{"formula": "InGaZnO4 (amorphous, low density, 5.53 g/cm³)", "case": "O atom (bonded to 2 In and 1 Ga; 3.20 Å from the defect) at an O vacancy (charge +2; the missing O was bonded to 2 In, 1 Ga and 1 Zn; nearest metals Ga at 2.2 Å, In at 2.3 Å, In at 2.6 Å, Zn at 3.7 Å and Zn at 3.7 Å)", "xc": "DFT (r2SCAN)", "remark": "not checked against measurements; a learned potential made the glass; includes a lasting rearrangement of the glass; without the cell's charged background, about 0.2 eV higher per unit of positive charge; with the core hole its sign may differ", "initial-state chemical shift of the O 1s binding energy from its mean in the defect-free film [eV]": -0.12, "ΔEB(O 1s, initial state) with respect to the same site in the defect-free cell [eV]": -0.01}